Computed values

formula; functional; result
2D heterostructure HfNI/MoTeSe; r²SCAN+rVV10 with HSE06 band edges; conduction band offset ΔEc (positive if lower in MoTeSe) 0.271 eV
LaOI on SiH; r²SCAN+rVV10 with HSE06 band edges; conduction band offset ΔEc (positive if lower in SiH) 0.173 eV
2D heterostructure PtSe₂/InSe; r²SCAN+rVV10 with HSE06 band edges; conduction band offset ΔEc (positive if lower in InSe) -0.0417 eV
2D heterostructure CaI₂/ZrSe₃; r²SCAN+rVV10 with HSE06 band edges; conduction band offset ΔEc (positive if lower in ZrSe₃) 2.12 eV
2D heterostructure PtSSe/SnSb₂Te₄; r²SCAN+rVV10 with HSE06 band edges; conduction band offset ΔEc (positive if lower in SnSb₂Te₄) 0.646 eV
2D heterostructure CdI₂/SnS₂; r²SCAN+rVV10 with HSE06 band edges; conduction band offset ΔEc (positive if lower in SnS₂) 1.37 eV
BiBrTe on antimonene; r²SCAN+rVV10 with HSE06 band edges; conduction band offset ΔEc (positive if lower in antimonene) -1.07 eV
2D heterostructure BiITe/WSe₂; r²SCAN+rVV10 with HSE06 band edges; conduction band offset ΔEc (positive if lower in WSe₂) -1.08 eV
YOI on ZrS3; r²SCAN+rVV10 with HSE06 band edges; conduction band offset ΔEc (positive if lower in ZrS₃) 2.21 eV
2D heterostructure MoSTe/W₀.₅Mo₀.₅S₂; r²SCAN+rVV10 with HSE06 band edges; conduction band offset ΔEc (positive if lower in W0.5Mo0.5S2) 0.693 eV
2D heterostructure SnSe₂/MgAl₂S₄; r²SCAN+rVV10 with HSE06 band edges; conduction band offset ΔEc (positive if lower in MgAl₂S₄) -2.13 eV
2D heterostructure W₀.₇₅Mo₀.₂₅Te₂/HfNBr; r²SCAN+rVV10 with HSE06 band edges; conduction band offset ΔEc (positive if lower in HfNBr) 0.481 eV
Cu2WS4 on WSeS; r²SCAN+rVV10 with HSE06 band edges; conduction band offset ΔEc (positive if lower in WSeS) 0.154 eV
2D heterostructure WSSe/W₀.₇₅Mo₀.₂₅S₂; r²SCAN+rVV10 with HSE06 band edges; conduction band offset ΔEc (positive if lower in W0.75Mo0.25S2) 0.558 eV
2D heterostructure PtTe₂/HfNI; r²SCAN+rVV10 with HSE06 band edges; conduction band offset ΔEc (positive if lower in HfNI) 0.00862 eV
2D heterostructure CH/In2Se3-tet; r²SCAN+rVV10 with HSE06 band edges; conduction band offset ΔEc (positive if lower in In₂Se₃-tet) 2.93 eV
2D heterostructure Bi₂Te₃/HfSSe; r²SCAN+rVV10 with HSE06 band edges; conduction band offset ΔEc (positive if lower in HfSSe) -0.281 eV
2D heterostructure InOBr/Bi₂Te₂Se; r²SCAN+rVV10 with HSE06 band edges; conduction band offset ΔEc (positive if lower in Bi₂Te₂Se) 0.684 eV
2D heterostructure CdPSe₃/Bi₂Te₂Se; r²SCAN+rVV10 with HSE06 band edges; conduction band offset ΔEc (positive if lower in Bi₂Te₂Se) 1.10 eV
InOBr on HfSSe; r²SCAN+rVV10 with HSE06 band edges; conduction band offset ΔEc (positive if lower in HfSSe) 0.497 eV
2D heterostructure HfSSe/MoSe₂; r²SCAN+rVV10 with HSE06 band edges; conduction band offset ΔEc (positive if lower in MoSe₂) -0.939 eV
2D heterostructure HfSeS/BiITe; r²SCAN+rVV10 with HSE06 band edges; conduction band offset ΔEc (positive if lower in BiITe) -0.0918 eV
2D heterostructure HfS₂/Cu₂WS₄; r²SCAN+rVV10 with HSE06 band edges; conduction band offset ΔEc (positive if lower in Cu₂WS₄) -0.981 eV
CH on Mo0.75W0.25Se2; r²SCAN+rVV10 with HSE06 band edges; conduction band offset ΔEc (positive if lower in Mo₀.₇₅W₀.₂₅Se₂) 2.68 eV
2D heterostructure MoSSe/HfS₂; r²SCAN+rVV10 with HSE06 band edges; conduction band offset ΔEc (positive if lower in HfS₂) 1.19 eV
2D heterostructure YOBr/W₀.₅Mo₀.₅S₂; r²SCAN+rVV10 with HSE06 band edges; conduction band offset ΔEc (positive if lower in W0.5Mo0.5S2) 1.86 eV
2D heterostructure PtSSe/WSi₂N₄; r²SCAN+rVV10 with HSE06 band edges; conduction band offset ΔEc (positive if lower in WSi₂N₄) -0.904 eV
2D heterostructure PtTeSe/W₀.₇₅Mo₀.₂₅Te₂; r²SCAN+rVV10 with HSE06 band edges; conduction band offset ΔEc (positive if lower in W0.75Mo0.25Te2) -0.659 eV
BN on PbI2; r²SCAN+rVV10 with HSE06 band edges; conduction band offset ΔEc (positive if lower in PbI₂) 3.20 eV
2D heterostructure InSe/SnSe₂; r²SCAN+rVV10 with HSE06 band edges; conduction band offset ΔEc (positive if lower in SnSe₂) 0.952 eV
YOI on GeI2; r²SCAN+rVV10 with HSE06 band edges; conduction band offset ΔEc (positive if lower in GeI₂) 1.18 eV
2D heterostructure HfNBr/WSi₂N₄; r²SCAN+rVV10 with HSE06 band edges; conduction band offset ΔEc (positive if lower in WSi₂N₄) -1.09 eV